Calculated properties

* IrPd5 [P-6m2]: PET-MAD-S 1.6 (machine-learned potential) volume 14.8 Å³/atom
* Pt2AuZn7 (11-20) [No. 156], t_film = 4.3 Å: r²SCAN work function 4.29 eV
* BaSr2Ca3 [No. 123]: v2-sregTM density of states within about 0.2 eV of the Fermi level 1.544 states/eV per atom
* NbMo4 (101) [No. 87], t_film = 8.6 Å: HSE (remark: doubtful: it includes the strain energy of another functional's geometry) surface energy 3.39 J/m2
* Zr4CoPt [I422], (100) surface, 9.7 Å film: LDA (remark: doubtful: it includes the strain energy of another functional's geometry) surface energy 2.29 J/m2
* AgIn4 (110) [No. 139], t_film = 7.0 Å: r²SCAN (remark: doubtful) density of states within about 0.2 eV of the Fermi level 0.406 states/eV per atom
* GdCu2O4 [I41/a], neutral H interstitial, 28-atom cell: HISS net spin moment of the cell 33 μB, largest spin moment on one atom 6.949 μB
* ZrPdIn2 (001) [No. 63], t_film = 6.9 Å: GGA-PBEsol work function 4.11 eV
* RuAl12 (001) [No. 204], t_film = 11.2 Å: r²SCAN density of states within about 0.2 eV of the Fermi level 0.336 states/eV per atom
* Pb3SnS4 (010) [No. 12], t_film = 8.3 Å: HSE03 computed smallest direct gap 1.680 eV
* Rb2Mn3Se4 [No. 72], neutral Mn-on-Rb antisite (Mn(Rb)), 36-atom supercell: r²SCAN (remark: not the ground state) mean outward shift of the defect site's first shell of neighbours -0.056 Å, largest shift of a host atom 0.580 Å
* Ga4N3P [R3m], (11-20) surface, 6.7 Å film: r²SCAN surface energy 0.95 J/m2
* Zn3S2Te [No. 186], Sb substituting for Te (Sb(Te)), 1 in every 6 substituted: r²SCAN lattice constant a 3.961 Å, lattice constant c 19.72 Å, mean distance from the doped site to its 4 nearest neighbours 2.544 Å, change in volume per atom -0.390 %
* rock-salt SnSe [No. 225]: HSE (remark: doubtful: the k-points may have missed a band edge, or a crossing of bands) computed gap between filled and empty levels 0.069 eV
* Rb3Na2AuSb2 [R-3m], (11-20) surface, 11.5 Å film: GGA-PBEsol surface energy 0.33 J/m2
* Ra2ZrO4 (100) [No. 139], t_film = 10.5 Å: HSE computed smallest direct gap 3.388 eV
* Ru5Rh7 [P2/m], neutral Ru vacancy (next to 6 Rh and 6 Ru), 24-atom cell, Ru-rich: r²SCAN formation energy 2.35 eV
* trirutile NiTa2O6 (001), t_film = 18.0 Å: GGA-PBEsol electron affinity 5.94 eV
* epsilon-TiO, Li substituting for Ti (Li(Ti)) (3-fold site), 1 in every 18 substituted: r²SCAN substitution energy 1.54 eV
* VMoN2 [No. 187]: PET-OMAD-S (machine-learned potential) formation energy -1.01 eV/atom
* MgAgCl3 [R-3], (11-20) surface, 13.0 Å film: HISS computed smallest direct gap 5.067 eV
* CoCu3Al4 [P4/mmm], Si substituting for Al (next to 6 Al and 8 Cu), 1 in 16: r²SCAN lattice constant a 2.920 Å, lattice constant c 11.73 Å, mean distance from the doped site to its 14 nearest neighbours 2.702 Å, change in volume per atom -0.147 %
* Sr2GeO4 [No. 70], In substituting for Ge (In(Ge)), 1 in every 4 substituted: HSE computed widest gap near the Fermi level 3.817 eV, computed gap between filled and empty levels 0.879 eV, net spin moment of the cell 1 μB, largest spin moment on one atom 0.234 μB
* ScInSi2O7 [No. 74]: DD-RSH-CAM computed band gap 5.94 eV